DFT results

Calculations on Ba$_{2}$HfO$_{4}$ (No. 139) with DFT-r2SCAN yield a fraction of the positive contribution to thermal expansion canceled by modes with negative Grüneisen parameters at 300 K (r2SCAN) of 0.00 %, an orientationally averaged coefficient of linear thermal expansion α$_{L}$ at 300 K from fully quasiharmonic r²SCAN calculations of 9.9 ppm/°C, a largest principal value of the r²SCAN thermal expansion tensor at 300 K of 12.1 ppm/°C, a r²SCAN coefficient of thermal expansion along the direction of lowest expansion at 300 K of 8.0 ppm/°C, a minimum axial CTE at 300 K (r2SCAN) of 8.0 ppm/°C and a spread in linear thermal expansivity among the three axes at 300 K calculated with r2SCAN of 4.08 ppm/°C. Calculations on Ti3SiC2 (P63/mmc) with DFT-r2SCAN yield a fraction of the positive contribution to thermal expansion canceled by modes with negative Grüneisen parameters at 300 K (r2SCAN) of 0.00 % and an orientationally averaged coefficient of linear thermal expansion α$_{L}$ at 300 K from fully quasiharmonic r²SCAN calculations of 7.3 ppm/°C. Experimentally, it has a linear thermal expansion coefficient of 9.1 10⁻⁶/K (312 MAX phase, polycrystal, dilatometry). With DFT-r2SCAN, we obtain for Cu$_{3}$AsSe$_{3}$S (No. 8) a fraction of the positive contribution to thermal expansion canceled by modes with negative Grüneisen parameters at 300 K (r2SCAN) of 8 %, an orientationally averaged coefficient of linear thermal expansion α$_{L}$ at 300 K from fully quasiharmonic r²SCAN calculations of 12.9 ppm/°C and an adiabatic compression heating coefficient at 300 K calculated with the r²SCAN functional of 5.63 K/GPa. With DFT-r2SCAN, we obtain for SrBe$_{2}$N$_{2}$ (No. 140) a fraction of the positive contribution to thermal expansion canceled by modes with negative Grüneisen parameters at 300 K (r2SCAN) of 2 %, an orientationally averaged coefficient of linear thermal expansion α$_{L}$ at 300 K from fully quasiharmonic r²SCAN calculations of 10.2 ppm/°C and a relaxation strength for thermoelastic damping (TED) at 300 K from r2SCAN of 11.13 parts per thousand. Calculations on Ti$_{4}$MoC$_{5}$ (No. 166) with DFT-r2SCAN yield a fraction of the positive contribution to thermal expansion canceled by modes with negative Grüneisen parameters at 300 K (r2SCAN) of 0.00 % and an orientationally averaged coefficient of linear thermal expansion α$_{L}$ at 300 K from fully quasiharmonic r²SCAN calculations of 6.8 ppm/°C. Calculations on ZnScGaO$_{4}$ (No. 160) with DFT-r2SCAN yield a fraction of the positive contribution to thermal expansion canceled by modes with negative Grüneisen parameters at 300 K (r2SCAN) of 13 % and an orientationally averaged coefficient of linear thermal expansion α$_{L}$ at 300 K from fully quasiharmonic r²SCAN calculations of 5.6 ppm/°C. With DFT-r2SCAN, we obtain for Zr$_{6}$AlC$_{4}$ (No. 63) a fraction of the positive contribution to thermal expansion canceled by modes with negative Grüneisen parameters at 300 K (r2SCAN) of 0.00 %, an orientationally averaged coefficient of linear thermal expansion α$_{L}$ at 300 K from fully quasiharmonic r²SCAN calculations of 6.1 ppm/°C and a mean linear CTE mismatch with 21 × 10⁻⁶/K at 300 K (r2SCAN) of 15.0 ppm/°C. With DFT-r2SCAN, we obtain for ZrNi$_{3}$Ge$_{2}$ (No. 12) a fraction of the positive contribution to thermal expansion canceled by modes with negative Grüneisen parameters at 300 K (r2SCAN) of 1 %, an orientationally averaged coefficient of linear thermal expansion α$_{L}$ at 300 K from fully quasiharmonic r²SCAN calculations of 11.0 ppm/°C and a mean linear CTE mismatch with 21 × 10⁻⁶/K at 300 K (r2SCAN) of 10.6 ppm/°C. Calculations on Mg$_{5}$Pd$_{10}$Si$_{16}$ (No. 216) with DFT-r2SCAN yield a fraction of the positive contribution to thermal expansion canceled by modes with negative Grüneisen parameters at 300 K (r2SCAN) of 0.00 % and an orientationally averaged coefficient of linear thermal expansion α$_{L}$ at 300 K from fully quasiharmonic r²SCAN calculations of 10.5 ppm/°C.